DFT results

We ran MACE-MPA-0 (machine-learned potential) on epsilon-FeSi (P213) and found that its average volume per atom is 10.7 Å^3/atom. We ran LDA on SnGeSi2O8 (Pmmm) (+1.6% uniaxial strain along [010]) and found that its mh* (harmonic average over directions) is 1.442 m0. When In2Ga3Al3N8 (Pm) is calculated with PBEsol, the average volume per atom is 12.0 Å^3/atom. When MgCdZn2O4 (Pm) is calculated with mBJ (remark: doubtful), the mh* (harmonic average over directions) is 1.401 m0.